compound, symmetry, method, result
monoclinic SrGa2As2, #10, an optimally tuned hybrid (PBE-based), tuned share of exact exchange at short range 25.9 %; spread of the Wannier function that it's tuned on 3.63 Å²
rock-salt strontium monoxide, #225, r²SCANh, net moment 0.0 μB/atom